| formula | symmetry | method | result |
|---|---|---|---|
| Mg4Au2Ga | R-3m | r2SCAN | average Bader charge of Mg 1.55 e; average Bader charge of Au -2.58 e; average Bader charge of Ga -1.05 e |
| Tl3Y2BiS6 | C2/m | r2SCAN+rVV10 | average Bader charge of Tl 0.61 e; average Bader charge of Y 2.02 e; average Bader charge of Bi 1.37 e; average Bader charge of S -1.21 e |
| LiAcSiO<sub>4</sub> | Pnma | r2SCAN | average Bader charge of Li 0.90 e; average Bader charge of Ac 2.37 e; average Bader charge of Si 3.29 e; average Bader charge of O -1.64 e |
| Mg<sub>12</sub>RhCu<sub>6</sub> | Im-3 | r2SCAN | average Bader charge of Mg 1.44 e; average Bader charge of Rh -5.87 e; average Bader charge of Cu -1.90 e |
| Na<sub>5</sub>PbO<sub>5</sub> | C2/m | r2SCAN | average Bader charge of Na 0.85 e; average Bader charge of Pb 2.02 e; average Bader charge of O -1.26 e |
| Bi<sub>2</sub>ScO<sub>4</sub>Cl | P4/mmm | r2SCAN | average Bader charge of Bi 1.89 e; average Bader charge of Sc 2.17 e; average Bader charge of O -1.29 e; average Bader charge of Cl -0.78 e |
| CaY<sub>5</sub>Ru<sub>4</sub> | P4/mmm | r2SCAN | average Bader charge of Ca 0.92 e; average Bader charge of Y 1.32 e; average Bader charge of Ru -1.75 e |
| LaCe<sub>2</sub>UO<sub>8</sub> | Pmmm | r2SCAN+U | average Bader charge of La 2.16 e; average Bader charge of Ce 2.42 e; average Bader charge of U 2.87 e; average Bader charge of O -1.23 e |
| K<sub>3</sub>PaSn<sub>2</sub>Te<sub>6</sub> | C2/m | r2SCAN+rVV10 | average Bader charge of K 0.79 e; average Bader charge of Pa 1.91 e; average Bader charge of Sn 0.77 e; average Bader charge of Te -0.97 e |
| Pd<sub>3</sub>PtSn | Pnma | r2SCAN | average Bader charge of Pd -0.18 e; average Bader charge of Pt -0.40 e; average Bader charge of Sn 0.96 e |
| La<sub>3</sub>RuAu<sub>2</sub> | Cmmm | r2SCAN | average Bader charge of La 1.37 e; average Bader charge of Ru -1.44 e; average Bader charge of Au -1.33 e |
| C₁₀H₁₂AgN₃O₆ | #2 | r2SCAN+rVV10 | average Bader charge of Ag 0.61 e; average Bader charge of C 0.33 e; average Bader charge of O -0.91 e; average Bader charge of N -0.58 e; average Bader charge of H 0.28 e |
| Rb<sub>2</sub>Ra<sub>3</sub>Br<sub>8</sub> | C2/m | r2SCAN+rVV10 | average Bader charge of Rb 0.87 e; average Bader charge of Ra 1.59 e; average Bader charge of Br -0.82 e |
| CaIrAl<sub>4</sub> | Pmma | r2SCAN | average Bader charge of Ca 1.34 e; average Bader charge of Ir -5.26 e; average Bader charge of Al 0.98 e |
| Ti3TaZn | C2/m | r2SCAN | average Bader charge of Ti 0.77 e; average Bader charge of Ta -1.17 e; average Bader charge of Zn -1.14 e |
| LuPdGe | Imm2 | r2SCAN | average Bader charge of Lu 1.69 e; average Bader charge of Pd -1.05 e; average Bader charge of Ge -0.65 e |
| ThHfN<sub>2</sub>Se | P2<sub>1</sub>/m | r2SCAN | average Bader charge of Th 2.44 e; average Bader charge of Hf 2.34 e; average Bader charge of N -1.75 e; average Bader charge of Se -1.28 e |
| Rh<sub>5</sub>AuIn<sub>4</sub> | P4/mmm | r2SCAN | average Bader charge of Rh -0.52 e; average Bader charge of Au -0.26 e; average Bader charge of In 0.71 e |
| Pd4AuHgAs | P4/mmm | r2SCAN | average Bader charge of Pd -0.04 e; average Bader charge of Au -0.22 e; average Bader charge of Hg 0.18 e; average Bader charge of As 0.20 e |
| Na<sub>3</sub>CeSc<sub>2</sub>S<sub>6</sub> | C2/m | r2SCAN | average Bader charge of Na 0.86 e; average Bader charge of Ce 1.86 e; average Bader charge of Sc 1.90 e; average Bader charge of S -1.37 e |
| MgPtZn2 | Pnma | r2SCAN | average Bader charge of Mg 1.58 e; average Bader charge of Pt -1.92 e; average Bader charge of Zn 0.17 e |
| Ba<sub>5</sub>Ru<sub>2</sub>O<sub>9</sub>Br<sub>2</sub> | P6<sub>3</sub>/mmc | r2SCAN | average Bader charge of Ba 1.60 e; average Bader charge of Ru 2.04 e; average Bader charge of O -1.16 e; average Bader charge of Br -0.82 e |
| La<sub>2</sub>Zn<sub>15</sub>Ga<sub>2</sub> | R-3m | r2SCAN | average Bader charge of La 1.38 e; average Bader charge of Zn -0.15 e; average Bader charge of Ga -0.22 e |
| Mg<sub>3</sub>Ag<sub>4</sub>Ga | I4/mmm | r2SCAN | average Bader charge of Mg 1.57 e; average Bader charge of Ag -1.17 e; average Bader charge of Ga -0.04 e |
| HfIrAuZn | I-4m2 | r2SCAN | average Bader charge of Hf 1.80 e; average Bader charge of Ir -1.19 e; average Bader charge of Au -0.89 e; average Bader charge of Zn 0.28 e |
| Th2CoNiSi4 | Amm2 | r2SCAN | average Bader charge of Th 1.75 e; average Bader charge of Co -0.86 e; average Bader charge of Ni -0.84 e; average Bader charge of Si -0.45 e |
| YbFeGe | C2/m | r2SCAN | average Bader charge of Yb 1.34 e; average Bader charge of Fe -0.25 e; average Bader charge of Ge -1.09 e |
| alpha-germanium selenide | Pnma | r2SCAN+rVV10 | average Bader charge of Ge 0.68 e; average Bader charge of Se -0.68 e |
| RbPbVS<sub>4</sub> | P2<sub>1</sub>/m | r2SCAN+rVV10 | average Bader charge of Rb 0.84 e; average Bader charge of Pb 1.16 e; average Bader charge of V 1.60 e; average Bader charge of S -0.90 e |
| Sr<sub>2</sub>Au<sub>2</sub>SbAs | P-6m2 | r2SCAN+rVV10 | average Bader charge of Sr 1.46 e; average Bader charge of Au -0.81 e; average Bader charge of Sb -0.50 e; average Bader charge of As -0.81 e |
| VCu<sub>2</sub>Zn<sub>3</sub> | P4/mmm | r2SCAN | average Bader charge of V 0.63 e; average Bader charge of Cu -0.16 e; average Bader charge of Zn -0.10 e |
| Y<sub>2</sub>In<sub>3</sub>Ge | Pmm2 | r2SCAN | average Bader charge of Y 1.53 e; average Bader charge of In -0.64 e; average Bader charge of Ge -1.14 e |